Computed values

At the PBEsol level, Ca2HfZrO6 (I4/m, #87) shows a formation energy from the elements of -3.41 eV/atom.
According to vdW-DF-cx, V2W3N5 (P-6m2, #187) (remark: doubtful: it includes the strain energy of another functional's geometry) has a formation energy from the elements of -1.00 eV/atom.
According to MACE-MPA-0 (machine-learned potential), BiAlSb2Te6 (R3m, #160) (remark: doubtful: it includes the strain energy of another functional's geometry) has a formation energy from the elements of -0.23 eV/atom.
At the r2SCAN level, ordered Si0.5Sn0.5 (Fm-3m, #225) shows a formation energy from the elements of 0.44 eV/atom.
According to r2SCAN, Ge2TiO6 (I4/mmm, #139) (remark: doubtful: it includes the strain energy of another functional's geometry) has a formation energy from the elements of -1.75 eV/atom.
According to RPBE, InGaTe2 (I222) has a formation energy from the elements of -0.32 eV/atom.
According to PBE, LaMn2Ge2C (P4/mmm, #123) has a formation energy from the elements of -0.38 eV/atom.
According to PBE+U, GdBi3Fe4O12 (Pm, #6) has a formation energy from the elements of -1.96 eV/atom.
According to PBE, K3Cl2I (P-6m2, #187) (remark: doubtful: it includes the strain energy of another functional's geometry) has a formation energy from the elements of -1.78 eV/atom.
At the LDA level, LiFeNbO4 (Imma, #74) (spins ferromagnetic) (remark: doubtful: it includes the strain energy of another functional's geometry) shows a formation energy from the elements of -2.42 eV/atom.
According to PET-OMat-S (machine-learned potential), Bi2SbTe3 (P3m1, #156) (remark: doubtful: it includes the strain energy of another functional's geometry) has a formation energy from the elements of -0.13 eV/atom.
At the r2SCAN level, ZnBi2SiO6 (R3, #146) (remark: doubtful: it includes the strain energy of another functional's geometry) shows a formation energy from the elements of -1.83 eV/atom.
At the PBE level, Cs2Ge2Cl3Br3 (Cm) shows a formation energy from the elements of -1.32 eV/atom.
According to PET-OMAD-S (machine-learned potential), ordered Ta0.5Nb0.5C (P-6m2, #187) has a formation energy from the elements of -0.59 eV/atom.
According to SevenNet-l3i5 (machine-learned potential), TaVCo6 (P-6m2, #187) has a formation energy from the elements of -0.22 eV/atom.
At the PBE level, Sc3Co13B2 (P6/mmm, #191) shows a formation energy from the elements of -0.24 eV/atom.
According to PBE, Ba2PbSnO6 (C2/m, #12) has a formation energy from the elements of -1.93 eV/atom.
According to MACE-MPA-0 (machine-learned potential), titanium orthosilicate (TiSiO4) (F-43m, #216) has a formation energy from the elements of -3.04 eV/atom.
At the r2SCAN level, HfZrW2S8 (C2/m, #12) shows a formation energy from the elements of -1.12 eV/atom.
According to PBE, CuInSn (I4mm) has a formation energy from the elements of 0.14 eV/atom.
According to PBE, ordered NiGe0.25Si0.75 (R3, #146) (remark: doubtful: it includes the strain energy of another functional's geometry) has a formation energy from the elements of -0.31 eV/atom.
At the r2SCAN level, MnFePdNi9 (Amm2) (remark: doubtful: it includes the strain energy of another functional's geometry) shows a formation energy from the elements of -0.09 eV/atom.
At the MACE-MPA-0+D3(BJ) (machine-learned potential) level, thallium gallium sulfide (TlGaS2) (P3m1, #156) shows a formation energy from the elements of -0.40 eV/atom.
According to PBE+D3(BJ)+SOC, PbCdTe2 (P3m1) (remark: doubtful: it includes the strain energy of another functional's geometry) has a formation energy from the elements of -0.18 eV/atom.